HfSeH2 (R-3m, #166) | r2SCAN+D3(BJ) | lattice constant a: 3.477 Å | lattice constant c: 29.10 Å | density: 8.482 g/cm³ | mean distance to the nearest neighbour: 2.188 Å